wurtzite beryllium monoxide, V(Be)-Ca(Be), in the lowest-energy configuration along its migration path; DFT (PBEsol) (remark: a rival form or path lies close; not checked against measurements); min eig(Pij), elastic dipole tensor, q = -2, EF − E_VBM = 0 (positive for expansion): 13.6 eV; elastic dipole P_mid (intermediate eigenvalue, positive for outward expansion of the crystal), charge -2, EF = VBM: 29.3 eV; P1 in the -2 charge state for EF = Ev (elastic dipole principal values ordered P1 ≥ P2 ≥ P3, positive for dilatation of the crystal): 34.8 eV
α-aluminum(III) oxide (space group R-3c, rhombohedral), point defect Na(Al), charge state 0, total spin 1, approximate point group C1; hybrid DFT (HSE06); net unpaired spin on all aluminum atoms combined: -0.03 electrons; net unpaired spin on all sodium atoms combined: 0.03 electrons; net unpaired spin on all oxygen atoms combined: 2.00 electrons
amorphous HfAl2O5, one N2 molecule, at one cell's bottleneck, in a ring of 4 Al, 1 Hf and 5 O atoms, centred 1.92 Å from the nearest atom of the undisturbed glass, closest contact N to Hf 2.29 Å; r²SCAN+rVV10 (remark: a learned potential made the glass; for the intact gas, which may also react with the glass); jump length across the barrier: 5.1 Å; maximum net displacement of a glass atom in the jump over the barrier: 1.1 Å; migration energy Em for that individual jump from its shallower side, computed with coarser settings: 1.04 eV; Em of that single hop from its lower-energy site (coarser settings): 1.59 eV
Nb_2 cluster on monolayer MoTe2, most stable cluster geometry obtained, surface reaction not included; DFT (PBEsol) (remark: the same calculation in r2SCAN+rVV10 missed its lab check; rests on an intact structure that is metastable against reacting with the surface; a cluster changed between flat and heaped in this method; the heaped form may be barely stable, or a saddle; the flat form isn't level); cluster binding energy per atom vs. separated adatoms on the surface (positive = bound): 1.15 eV; detachment energy of one atom to an isolated adatom: 2.29 eV; per-atom energy with the bulk metal as zero: 3.91 eV
gallium mononitride, Mg(Ga)-Mg(Ga), charge -1, spin 1/2, about Cs symmetry, nucleus: Mg with 4 N at 2.01 to 2.10 Å, part of the defect, 2.1 Å from the atom with the most spin; hybrid DFT (HSE06); CQ(²⁵Mg): 10.8 MHz; EFG asymmetry parameter η: 0.56; Voronoi spin population of the atom: 0.014 electrons; s-projected spin magnetization within the atom's PAW sphere: -0.002 electrons; p-orbital spin population in the atom's PAW sphere: 0.004 electrons; d contribution to the site's PAW-sphere spin magnetisation: 0.004 electrons
Mg3CdTe4 (space group P-43m), Bi on Mg's site, an ordered alloy; hybrid DFT (HSE06); 300 K emission peak width (FWHM) for capture of a VBM hole by the 0 charge state: 0.49 eV
α-cristobalite SiO2(101) slab carrying 4.9 NH2 per nm² of surface, surface N atom (bonded to H and Si, and to Sn of the adsorbate; donating an H bond to N; level with the adsorbate-free surface's top heavy atom) beside the adsorbed product of the step N-H* + Sn(NMe2)4 → N-Sn(NMe2)3* + HNMe2, areal coverage of 0.61 per square nanometer; r²SCAN on r²SCAN+rVV10 geometries (remark: one of several forms of this termination; the surface is metastable, as it has a lower form; the product may have lower forms); net Bader charge of the nitrogen atom in the ground state: -1.76 e; N Bader charge (core-hole state, incl. hole charge): -1.46 e
clean Si(111)-2×2 with adatoms, reaction GeH3C4H9(g) → GeH2C4H9* + H* (dissociative adsorption; GeH2C4H9 goes to the Si adatom and H to the Si rest atom) at an adatom and the nearest rest atom (bare Si and bare Si), 1.54 nm² cell; transition-state theory on r²SCAN+rVV10 (remark: this method missed its lab check on barriers; a barrierless path may exist; a lower path may exist); log10 of the rate constant in s⁻¹ from the adsorbed state at 400 °C: 7.2; log10 of the rate constant in s⁻¹ from the adsorbed state at 600 °C: 8.4; log10 of the rate constant in s⁻¹ from the adsorbed state at 800 °C: 9.2; log10 of the rate constant in s⁻¹ from the adsorbed state at 1000 °C: 9.8
Ge-centred dangling bond with Si₂Ge back-bonds near the SiO2/Si0.5Ge0.5(001) interface with Si0.5Ge0.5 at its own relaxed lattice constant, 0.5 Å into the Si0.5Ge0.5 from interface 2, total charge 0, reaction: Ge-H + H′2 → Ge-H′ + HH′; r²SCAN + transition-state theory with a kT/h prefactor (remark: one path at one site in one model; the same calculation in HSE06 missed its lab check); log10 of the forward rate constant (s⁻¹) from the ZPE-corrected barrier at 125 °C: -14.3; log10 of the forward rate constant (s⁻¹) from the ZPE-corrected barrier at 400 °C: -2.9; log10 k_−1 (k_−1 in s⁻¹, reverse step, ZPE-corrected) at 125 °C: -14.3; log10 k_−1 (k_−1 in s⁻¹, reverse step, ZPE-corrected) at 400 °C: -2.9
gas-phase reaction of Ti(CH3CH(CH3)O)4 with HCl to form Ti(CH3CH(CH3)O)3Cl and CH3CH(CH3)OH; PBE0-D3(BJ)//ωB97X-D3(BJ) (remark: the same calculation in ωB97M-V missed its lab check on transition metals' reaction enthalpies); 298 K reaction enthalpy: -31.4 kJ/mol
polar Pca2₁ phase of HfO2 doped with N on 3.12% of anion sites and compensated by vacancies on 1.56% of O sites, (111) film strained 0% biaxially, Hf32O61N2 model cell, O migrating across the cation planes during uniform switching via Pbcm; DFT (r2SCAN) (remark: not checked against measurements); ΔEsw (switching barrier): 194.6 meV per formula unit; total energy change on polarization reversal with the dopant configuration frozen: 21.5 meV per formula unit; Ps = ΔP/2 along the c axis: 68.6 μC cm⁻²
Ge dangling bond with two Ge and one O back bonds near the Ge(001)/Al2O3 interface, 0.3 Å into the Ge from interface 2, the lower (001) face of Ge against Al2O3, total charge 0, reaction: Ge-H + H′2 → Ge-H′ + HH′; DFT (r2SCAN) (remark: one path at one site in one model; not checked against measurements); total-energy change from initial to final state: 0.00 eV
SiH3SiH2SiH2 adsorbed on Si-terminated CoSi2(111) precovered with 3.4 ethylcyclopentadienyl (EtCp) per nm², surface cell area 1.49 nm²; r²SCAN+rVV10//rev-vdW-DF2 (remark: the same calculation in rev-vdW-DF2 missed its lab check on clean surfaces; the layer has a lower arrangement that the search missed); formation energy ΔEf with respect to gaseous SiH4 and H2: -0.07 eV
reaction Al(iPr-amd)(CH3)2* → Al(iPr-amd)(CH3)* + CH3* on Al/Cu-terminated θ-CuAl2(101), iPr-amd: N,N'-diisopropylacetamidinate; optB88-vdW//rev-vdW-DF2 (remark: this method puts whole depositions too far uphill); ΔEr (each adsorbed species calculated separately): -0.41 eV
Ruddlesden-Popper Sr5Ti4O13 supercell (2 f.u.) in which Ba replaces 4 of the Sr atoms, lowest arrangement found, stress-free, space group Fmm2, the ideal Ruddlesden-Popper cell's axes a ≤ b; DFT (LDA) (remark: not checked against measurements); a: 3.895 Å; b-axis lattice constant: 3.895 Å; cell parameter along the c axis: 35.764 Å; cell volume per formula unit: 271.29 Å3; mean metal–anion–metal bridging angle between octahedra: 178.4 deg
reaction AlH2(iPr-amd)* → AlH2* + iPr-amd* on Al-terminated NiAl(100), iPr-amd: N,N'-diisopropylacetamidinate; harmonic transition-state theory on optB88-vdW//rev-vdW-DF2 (remark: the same calculation in rev-vdW-DF2 missed its lab check on barriers; the barrier may be far too high, as the path may not begin at the reactant's lowest pose); log10 k_fwd (s⁻¹) at 200 °C: 6.6; log10 k_fwd (s⁻¹) at 300 °C: 7.9; log10 k_fwd (s⁻¹) at 400 °C: 8.8; log10 of the reverse reaction rate per site in s⁻¹ at unit coverages and 300 °C: 4.6; log₁₀ of the surface reaction probability per collision from the gas phase at 300 °C: 0.0